Simulation summary

rhombohedral Ba₂Pd₆SiAs [R3̄m] by LDA (remark: doubtful: it includes the strain energy of another functional's geometry) → formation enthalpy -0.66 eV atom⁻¹
L12 FePd₃, Sc-for-Pd substitution (Sc_Pd), 1/24 substitution by GGA-PBEsol → substitution energy -1.71 eV
monoclinic KZrSe₂F [P2₁/m], (0 1 0) slab, film 7.7 angstroms in thickness by HLE16 → calculated VBM–CBM gap 2.08 eV
rhombohedral Zn₂SiO₄ [R3̄], Ga-for-Zn substitution (Ga_Zn) (site 2 of 2), 1/12 substitution by r2SCAN+rVV10 (remark: doubtful) → substitution energy 1.16 eV
tetragonal ScHfSb [P4/nmm], Sn-for-Sb substitution (Sn_Sb), 1/8 substitution by r²SCAN → a-axis lattice constant 4.213 Å, c-axis length 7.748 Å, avg. dopant–NN distance (9 neighbors) 3.008 Å, ΔV/V (per-atom volumes) 0.371 %
tetragonal Ni₂B [I4/mcm] by GGA-PBEsol → average DOS within approximately ±0.4 eV of the Fermi level 0.657 states/eV per atom
tetragonal TiNb₄C₄ [I4/m] by vdW-DF3-opt1 → formation enthalpy -0.74 eV atom⁻¹
rhombohedral HfZr₃MoC₅ [R3m], F-for-C substitution (F_C) (site 3 of 5), 1/15 substitution by GGA-PBEsol → substitution energy -3.32 eV
WMo3S2Te6 [Cm], neutral Te vacancy (site 1 of 6), 24-atom cell, from the pure elements by HSE06 (remark: doubtful: it includes the strain energy of another functional's geometry) → formation energy 2.58 eV
tetragonal Ga₂Sn₂Bi [I4/mmm], (1 0 0) slab, film 7.7 angstroms in thickness by TM (remark: doubtful) → average DOS within approximately ±0.2 eV of the Fermi level 0.377 states/eV per atom
monoclinic W₂Co₃Pt₄ [C2/m] by GGA-PBEsol → min. optical phonon freq. at Γ (imag. as negative) 82.95 1/cm
Hf5S8Se2, neutral Se-on-S antisite (site 2 of 4) in a sheet, 30-atom cell by HSE12s → calculated widest DOS gap near the Fermi level EF 1.821 eV, calculated HOMO-LUMO gap 1.821 eV
monoclinic ZnWO₄ [P2₁/c], (0 1 0) slab, film 9.3 angstroms in thickness by HSE06 → γ_surf -0.12 J/m2
cubic CsK₂Sb [Fm3̄m], (1 1 0) slab, film 6.0 angstroms in thickness by MACE-MPA-0 (machine-learned potential) → γ_surf 0.15 J/m2
Pb2CdS2Se [P1], (010) surface, 4.2 Å film by HISS → electron affinity 3.24 eV
Fe4CoPt2Ni [P4mm], (110) surface, 9.4 Å film by HSE06 → average DOS within approximately ±0.2 eV of the Fermi level 0.254 states/eV per atom, maximum site-projected spin moment 3.666 Bohr magnetons
trigonal In₄Al₂PAs₅ [P3m1], neutral Al on the As site (Al_As) (site 5 of 5), 36-atom simulation cell, with respect to the elemental phases by WC (remark: doubtful: it includes the strain energy of another functional's geometry) → formation energy 2.54 eV
monoclinic YGaI₄ [C2/m] by HSE06 → calculated VBM–CBM gap 1.84 eV
rhombohedral ZrSHCl [R3m], neutral Zr vacancy defect (Vac_Zr), 28-atom simulation cell, with respect to the elemental phases by LDA (remark: doubtful: it includes the strain energy of another functional's geometry) → formation energy 6.19 eV
tetragonal BaIn₂Te₄ [I422] by HSE06 → volume per atom 38.3 Å^3/atom
cubic Zr₇Te [Fm3̄m], Cl-for-Te substitution (Cl_Te), 1/4 substitution by HSE06 → average DOS within approximately ±0.4 eV of the Fermi level 0.935 states/eV per atom
rhombohedral ordered GeS₀.₂Se₀.₆Te₀.₂ [R3m], (112̄0) slab, film 7.9 angstroms in thickness by HSE06 → electron affinity 3.86 eV
orthorhombic K₃NbO₂S₂ [Fmm2], (1 1 0) slab, film 6.9 angstroms in thickness by HSE06 → avg. NN distance rNN 2.287 Å, film thickness (nucleus to nucleus) 5.589 Å, closest atom–atom distance 1.775 Å
orthorhombic GdScO₃, Er-for-Gd substitution (Er_Gd), 12.5% Er doping by HSE06 → calculated HOMO-LUMO gap 6.030 eV, total spin magnetic moment of the cell 52 Bohr magnetons, maximum site-projected spin moment 6.847 Bohr magnetons